Simulation summary

Within PBEsol, a film, in (010) orientation, of TiRh2 (thickness ~8 Å, Ir replacing the outermost Rh atoms) is found to have a mean nearest-neighbor separation of 2.502 Å, a separation of the outermost nuclei along the surface normal of 6.326 Å and a nearest-neighbour separation between a substitutional atom and the host film of 2.467 Å.
Within r²SCAN, Fe4As3PSe4 (P1) is found to have a harmonic average of the effective mass of holes over crystal directions of 1.696 m0 and a ΔH_mix relative to FePSe (P21/c) and FeAsSe (P21/c) of 7.902 meV per atom.
Within PBEsol, LaNi2Ga (R-3m) is found to have a Debye temperature derived from elastic moduli of 272.2 K.
A neutral Mo antisite on the Al site (4-fold site) in MoCu2Al6 (P-3m1) (cell size N_atoms = 36) was studied in r²SCAN (remark: doubtful: the cell's symmetry or starting geometry may have kept it from a lower structure), where its avg. 1NN radial relaxation around the defect (+ outward, − inward) equals 0.058 Å and its maximum atomic displacement in the host lattice equals 0.476 Å.
Within vdW-DF2, a substitutional Bi impurity at the Ag site in α′-Ag3In (Pm-3m) (1 out of 24) (remark: doubtful) is found to have a substitution energy E_sub of 0.45 eV.
NbFeCoGa (F-43m) was studied in GAM, where its magnetization M equals 0.25 μB/atom.
A neutral Ga-site vacancy in Ba3In3Ga2 (P63/mmc) (supercell size: 32 atoms, reference: pure elements) was studied in r²SCAN, where its formation enthalpy equals 1.19 eV.
A sheet of SbSeCl (P3m1) (3 layers) was studied in TASK, where its calculated lowest direct bandgap equals 0.421 eV.